At the HSE06 hybrid DFT level, NbCsB2O6 (Pmn2_1) shows a calculated bandgap energy of 4.7 eV.